Simulation summary

We ran r2SCAN+rVV10 on the etch step Cl(g) → Cl (on the site's own Si), with the surface's Ge-Si parted (the first reaction of Cl• near the Si-Si back bond of (*Ge)(*Si)SiCl2; once the site has reacted with 1 Cl2; Ge in place of one of the site's Si neighbours) on silicon (100) surface in the 2×1 reconstruction with one chlorine atom at each end of every dimer (1.18 nm² surface cell) (remark: includes the strain of a crowded layer) and found that its Si-Cl distance at the transition state (a bond that the reaction forms) is 3.35 Å.

When the etch step (*O)2SiF2 + Cl2(g) → (*O)SiClF2 + *OCl (Cl2 breaking the Si-O back bond; once the site has reacted with 1 HF) on amorphous SiO$_{2}$ with 4.1 F/nm² (initial bond lengths at one Si site: Si–F 1.56 and 1.57 Å, Si–O 1.60 and 1.60 Å, cell area 1.45 nm²) is calculated with r2SCAN+rVV10 (remark: one patch of a glass that a learned potential made; one site of one small amorphous model; the surface is metastable, as it has a lower form), the Si-Cl separation at the saddle point (bond formed in the reaction) is 2.21 Å, the O-Cl separation at the saddle point (bond formed in the reaction) is 2.22 Å, the Cl-Cl distance at the transition state, a bond that the reaction breaks is 2.90 Å, the silicon-oxygen distance in the transition-state geometry, for the bond that breaks is 1.74 Å and the lower bound for the TS imaginary mode (magnitude) is 257 cm-1.